Computed values

We ran r²SCAN on Fe₅Co₆Si (Immm) and found that its enthalpy of formation is -0.3 eV/atom.
We ran PET-OMAD-S (machine-learned potential) on Cu₂HgSiTe₂S₂ (Fmm2) and found that its enthalpy of formation is -0.2 eV/atom.
We ran GGA-PBEsol on TiSb (P2₁3) and found that its enthalpy of formation is -0.6 eV/atom. In experiments on TiSb (P63/mmc), the formation enthalpy is -140.6 kJ/mol (combustion calorimetry).
We ran HSE06 on PdTl₂Cl₆ (Fm3̄m) and found that its enthalpy of formation is -0.8 eV/atom.
We ran GGA-PBEsol on Ce₂Ni₂Al₃Si₅ (Cm) and found that its enthalpy of formation is -0.6 eV/atom.
When W₂Mo₃S₁₀ (Cm) is calculated with vdW-DF-cx (remark: doubtful: it includes the strain energy of another functional's geometry), the enthalpy of formation is -1.1 eV/atom.
When Ce₄CuPt₃In₂ (Amm2) is calculated with HSE06 (remark: doubtful: it includes the strain energy of another functional's geometry), the enthalpy of formation is -0.9 eV/atom.
We ran GGA-PBEsol on Cs₂Pd₃S₄ (Fmmm) and found that its enthalpy of formation is -0.8 eV/atom.
We ran HSE06 on Cr₄Ga (I4/m) (remark: doubtful: it includes the strain energy of another functional's geometry) and found that its enthalpy of formation is 0.8 eV/atom.
We ran r²SCAN on Ti2AgAu3Ga2 (P4mm) and found that its enthalpy of formation is -0.2 eV/atom.
When Ag₄AlGa₃Te₈ (Cm) is calculated with PET-OMat-S (machine-learned potential), the enthalpy of formation is -0.3 eV/atom.
When Sr2CaAu (Pnma) is calculated with GGA-PBEsol, the enthalpy of formation is -0.4 eV/atom.